First-principles data

With r2SCAN+U, we obtain for MoO(PO4) (space group Cc) (remark: without scattering by spins) a κph,a (300 K, r2SCAN+U BTE) of 6.99 W m-1 K-1, a κ_lat,b (300 K, BTE, r²SCAN+U) of 3.30 W m-1 K-1, a r²SCAN+U Boltzmann transport lattice thermal conductivity κ_lat along [001] at 300 K of 6.11 W m-1 K-1, a largest principal value of the r2SCAN+U BTE lattice thermal conductivity tensor at 300 K of 7.27 W m-1 K-1 and an average lattice thermal conductivity of the isotopically pure crystal at 300 K (BTE, r2SCAN+U) of 5.15 W m-1 K-1.
Calculations on ZnNiP2O7 (space group #14) with r2SCAN+U (remark: without scattering by spins) yield a κph,a (300 K, r2SCAN+U BTE) of 4.05 W m-1 K-1, a κ_lat,b (300 K, BTE, r²SCAN+U) of 3.13 W m-1 K-1, a r²SCAN+U Boltzmann transport lattice thermal conductivity κ_lat along [001] at 300 K of 3.96 W m-1 K-1, a largest principal value of the r2SCAN+U BTE lattice thermal conductivity tensor at 300 K of 4.49 W m-1 K-1 and an average lattice thermal conductivity of the isotopically pure crystal at 300 K (BTE, r2SCAN+U) of 3.52 W m-1 K-1.
With r2SCAN+U, we obtain for magnesium rhodium titanium oxide (MgRh2TiO6) (space group #7) a κph,a (300 K, r2SCAN+U BTE) of 12.11 W m-1 K-1, a κ_lat,b (300 K, BTE, r²SCAN+U) of 13.15 W m-1 K-1, a r²SCAN+U Boltzmann transport lattice thermal conductivity κ_lat along [001] at 300 K of 10.60 W m-1 K-1, a largest principal value of the r2SCAN+U BTE lattice thermal conductivity tensor at 300 K of 13.15 W m-1 K-1, a thermal-conductivity-weighted median phonon mean free path Λ50 at 300 K (Boltzmann transport, r2SCAN with Hubbard U) of 47.2 nm and an average lattice thermal conductivity of the isotopically pure crystal at 300 K (BTE, r2SCAN+U) of 12.01 W m-1 K-1.
Calculations on LiNiCr(PO4)2 (space group #31) with r2SCAN+U (remark: without scattering by spins) yield a κph,a (300 K, r2SCAN+U BTE) of 10.96 W m-1 K-1, a κ_lat,b (300 K, BTE, r²SCAN+U) of 7.49 W m-1 K-1, a r²SCAN+U Boltzmann transport lattice thermal conductivity κ_lat along [001] at 300 K of 10.77 W m-1 K-1, a largest principal value of the r2SCAN+U BTE lattice thermal conductivity tensor at 300 K of 10.96 W m-1 K-1 and an average lattice thermal conductivity of the isotopically pure crystal at 300 K (BTE, r2SCAN+U) of 9.83 W m-1 K-1.
With r2SCAN+U, we obtain for NbV3O4(PO4)4 (space group #6) a κph,a (300 K, r2SCAN+U BTE) of 2.98 W m-1 K-1, a κ_lat,b (300 K, BTE, r²SCAN+U) of 6.99 W m-1 K-1, a r²SCAN+U Boltzmann transport lattice thermal conductivity κ_lat along [001] at 300 K of 2.84 W m-1 K-1, a largest principal value of the r2SCAN+U BTE lattice thermal conductivity tensor at 300 K of 6.99 W m-1 K-1, a thermal-conductivity-weighted median phonon mean free path Λ50 at 300 K (Boltzmann transport, r2SCAN with Hubbard U) of 18.1 nm and an average lattice thermal conductivity of the isotopically pure crystal at 300 K (BTE, r2SCAN+U) of 4.27 W m-1 K-1.
With r2SCAN+U, we obtain for Y4Ni3ZrO14 (space group Pmna) a κph,a (300 K, r2SCAN+U BTE) of 4.03 W m-1 K-1, a κ_lat,b (300 K, BTE, r²SCAN+U) of 3.12 W m-1 K-1, a r²SCAN+U Boltzmann transport lattice thermal conductivity κ_lat along [001] at 300 K of 4.04 W m-1 K-1, a largest principal value of the r2SCAN+U BTE lattice thermal conductivity tensor at 300 K of 4.04 W m-1 K-1, a thermal-conductivity-weighted median phonon mean free path Λ50 at 300 K (Boltzmann transport, r2SCAN with Hubbard U) of 68.3 nm and an average lattice thermal conductivity of the isotopically pure crystal at 300 K (BTE, r2SCAN+U) of 3.75 W m-1 K-1.
With r2SCAN+U, we obtain for Na4NiRuO6 (space group C2) (remark: without scattering by spins) a κph,a (300 K, r2SCAN+U BTE) of 4.42 W m-1 K-1, a κ_lat,b (300 K, BTE, r²SCAN+U) of 3.53 W m-1 K-1, a r²SCAN+U Boltzmann transport lattice thermal conductivity κ_lat along [001] at 300 K of 3.25 W m-1 K-1, a largest principal value of the r2SCAN+U BTE lattice thermal conductivity tensor at 300 K of 4.49 W m-1 K-1 and an average lattice thermal conductivity of the isotopically pure crystal at 300 K (BTE, r2SCAN+U) of 3.76 W m-1 K-1.
With r2SCAN+U, we obtain for CuGeO3 (copper germanate) (space group #14) (remark: without scattering by spins) a κph,a (300 K, r2SCAN+U BTE) of 10.53 W m-1 K-1, a κ_lat,b (300 K, BTE, r²SCAN+U) of 10.53 W m-1 K-1, a r²SCAN+U Boltzmann transport lattice thermal conductivity κ_lat along [001] at 300 K of 13.55 W m-1 K-1, a largest principal value of the r2SCAN+U BTE lattice thermal conductivity tensor at 300 K of 14.69 W m-1 K-1 and an average lattice thermal conductivity of the isotopically pure crystal at 300 K (BTE, r2SCAN+U) of 11.85 W m-1 K-1.